Computed values

- IrCo5Ni (I4mm), (100) surface, 6.3 Å film: BEEF-vdW (remark: doubtful: it includes the strain energy of another functional's geometry) surface energy 2.3 J/m2
- cubic OsAl(110) slab (Pm-3m, no. 221), 8.5 Å thick film: SevenNet-l3i5 (machine-learned potential) surface energy 2.2 J/m2
- TlNi3O6 (C2/m), (100) surface, 9.4 Å film: PBEsol surface energy 0.9 J/m2
- monoclinic CuNi3Sn2Sb(010) slab (Cm, no. 8), 4.0 Å thick film: HSE06 (remark: doubtful: it includes the strain energy of another functional's geometry) surface energy 1.2 J/m2
- hexagonal Nb2Co3Sn(10-10) slab (P63/mmc, no. 194), 12.9 Å thick film: LDA (remark: doubtful: it includes the strain energy of another functional's geometry) surface energy 3.0 J/m2
- D024 TiPt3 (P63/mmc), (0001) surface, 6.7 Å film: HSE06 (remark: doubtful: it includes the strain energy of another functional's geometry) surface energy 2.1 J/m2
- cubic Ti2NbIn(110) slab (Fm-3m, no. 225), 4.6 Å thick film: HSE06 (remark: doubtful: it includes the strain energy of another functional's geometry) surface energy 1.8 J/m2
- ScTi4In5 (P4/mmm), (101) surface, 11.9 Å film: optPBE-vdW (remark: doubtful: it includes the strain energy of another functional's geometry) surface energy 1.4 J/m2